First-principles data

| crystal | space group | case | method | result |
|---|---|---|---|---|
| PtB2SiO6 | R-3, No. 148 | - | TPSS | density of states within about 0.2 eV of the Fermi level 0.963 states/eV per atom |
| GaCdGd | P63/mmc, No. 194 | - | PBEsol+SOC | density of states within about 0.2 eV of the Fermi level 0.639 states/eV per atom; largest spin moment on one atom 6.856 μB; largest orbital moment on one atom, in size 0.064 μB |
| SrCaPd2Al4Si2 | C2 | +2.4% biaxial strain in the (100) plane | DFT-PBEsol | density of states within about 0.2 eV of the Fermi level 0.286 states/eV per atom; mean in-plane stress, positive in tension 3.410 GPa |
| LiAg8 | P-3m1, No. 164 | - | LAK | density of states within about 0.2 eV of the Fermi level 0.266 states/eV per atom |
| Ta5C3As2 | R-3m, No. 166 | at the lattice parameters of Ta5C3P2 | DFT-r2SCAN | density of states within about 0.2 eV of the Fermi level 0.357 states/eV per atom |
| CoRu3MoTi3 | P4mm, No. 99 | (100) plane strained biaxially by +3% | TM | density of states within about 0.2 eV of the Fermi level 0.524 states/eV per atom; spin polarisation near the Fermi level -4.01 %; largest spin moment on one atom 1.455 μB |
| W7V | P4/mmm, No. 123 | - | TPSS | density of states within about 0.2 eV of the Fermi level 0.383 states/eV per atom |
| Au2Rh3IrLa4 | Cm, No. 8 | +2.25% [100] uniaxial strain, lateral dimensions fixed | r²SCAN+SOC | density of states within about 0.2 eV of the Fermi level 0.612 states/eV per atom |
| Zr2Ti2O | P4/mmm, No. 123 | (110) plane strained biaxially by -0.8% | LAK | density of states within about 0.2 eV of the Fermi level 0.961 states/eV per atom; energy relative to the unstrained cell 2.138 meV/atom; mean in-plane stress, positive in tension -2.180 GPa |
| LiTiPb2O6 | R3 | -1.5% uniaxial strain along [1-100] | BLYP | density of states within about 0.2 eV of the Fermi level 0.295 states/eV per atom |
| Hf2ScN | P63/mmc | - | PBEsol+SOC | density of states within about 0.2 eV of the Fermi level 0.971 states/eV per atom |
| A15 PtMo3 | Pm-3n, No. 223 | at a pressure of 20 GPa | LDA (VWN) | density of states within about 0.2 eV of the Fermi level 0.944 states/eV per atom |
| Ca2N2Br | C2/c, No. 15 | - | mBEEF | density of states within about 0.2 eV of the Fermi level 0.333 states/eV per atom |
| AlNi2Cd | P4/mmm, No. 123 | - | DFT (LDA) | density of states within about 0.2 eV of the Fermi level 0.511 states/eV per atom; mean Fermi velocity 5.557 10⁵ m/s |
| Cu3Ge | Pm-3m, No. 221 | +1.5% [001]/[110] shear strain | MS1 | density of states within about 0.2 eV of the Fermi level 0.299 states/eV per atom; mean Fermi velocity 10.12 10⁵ m/s; energy relative to the unstrained cell 0.571 meV/atom; shear stress 1.012 GPa |
| Ir8Ru | I4/mmm, No. 139 | uniaxial strain ε = -1.5% along [100] | DFT-r2SCAN | density of states within about 0.2 eV of the Fermi level 0.799 states/eV per atom; energy relative to the unstrained cell 6.470 meV/atom; uniaxial stress, positive in tension -9.907 GPa |